First-principles data

| Crystal | Symmetry | System | Functional | Remark | Result |
|---|---|---|---|---|---|
| Ti4Ta3VC8 | C2/m | -1.2% uniaxial strain along [001] | r²SCAN | - | longest Ta bond length in the first coordination shell 2.198 Å; ⟨ε⊥⟩ 0.255 % |
| RbBaInP2 | P-4m2, #115 | - | PBEsol | doubtful | density of electronic states g(E) within roughly 0.2 eV on either side of the Fermi level 0.129 states/eV per atom |